Q: What does an optimally tuned hybrid (PBE-based) give for cubic magnesium scandium oxide (MgSc$_2$O$_4$) (Fd$\bar{3}$m)?
A: The calculated excess of the least direct gap over the band gap, by the optimally tuned hybrid is 0.00 eV, the tuned share of exact exchange at short range is 28.9 % and the spread of the Wannier function that it's tuned on is 1.05 Å².

Task: estimate the an optimally tuned hybrid (PBE-based, with a spin-orbit correction) result for Cs3GeTe3 (C2/c).
Answer: calculated excess of the least direct gap over the band gap, by the optimally tuned hybrid 0.00 eV

Task: estimate the an optimally tuned hybrid (PBE-based, with a spin-orbit correction) result for Hg2GeSiP4 (I-4).
Answer: calculated excess of the least direct gap over the band gap, by the optimally tuned hybrid 0.00 eV

Task: estimate the an optimally tuned hybrid (PBE-based, with a spin-orbit correction) result for A-type La$_2$O$_3$.
Answer: calculated excess of the least direct gap over the band gap, by the optimally tuned hybrid 0.13 eV

Task: estimate the an optimally tuned hybrid (PBE-based) result for Al2CO (R-3m).
Answer: calculated excess of the least direct gap over the band gap, by the optimally tuned hybrid 0.00 eV, tuned share of exact exchange at short range 22.8 % and spread of the Wannier function that it's tuned on 2.19 Å²

Task: estimate the an optimally tuned hybrid (PBE-based, with a spin-orbit correction) result for orthorhombic Y$_2$TiO$_5$.
Answer: calculated excess of the least direct gap over the band gap, by the optimally tuned hybrid 0.13 eV

Q: What does an optimally tuned hybrid (PBE-based, with a spin-orbit correction) give for triclinic copper indium selenide (CuIn$_3$Se$_5$) (P1)?
A: The calculated excess of the least direct gap over the band gap, by the optimally tuned hybrid is 0.00 eV.

Task: estimate the an optimally tuned hybrid (PBE-based, with a spin-orbit correction) result for rhombohedral scandium zirconium oxide (Sc$_2$Zr$_5$O$_{13}$) (R3).
Answer: calculated excess of the least direct gap over the band gap, by the optimally tuned hybrid 0.11 eV

Q: What does an optimally tuned hybrid (PBE-based) give for rhombohedral Al$_3$O$_3$(PO$_4$) (R3m)?
A: The calculated excess of the least direct gap over the band gap, by the optimally tuned hybrid is 0.07 eV, the tuned share of exact exchange at short range is 36.6 % and the spread of the Wannier function that it's tuned on is 0.99 Å².

Task: estimate the an optimally tuned hybrid (PBE-based, with a spin-orbit correction) result for Hg2SnSiP4 (I-4).
Answer: calculated excess of the least direct gap over the band gap, by the optimally tuned hybrid 0.00 eV

Task: estimate the an optimally tuned hybrid (PBE-based, with a spin-orbit correction) result for monoclinic strontium gallium arsenide (Sr$_3$Ga$_2$As$_4$) (C2/c).
Answer: calculated excess of the least direct gap over the band gap, by the optimally tuned hybrid 0.11 eV

Q: What does an optimally tuned hybrid (PBE-based) give for CdI2-type SiS$_2$?
A: The calculated excess of the least direct gap over the band gap, by the optimally tuned hybrid is 0.64 eV, the tuned share of exact exchange at short range is 27.0 % and the spread of the Wannier function that it's tuned on is 2.04 Å².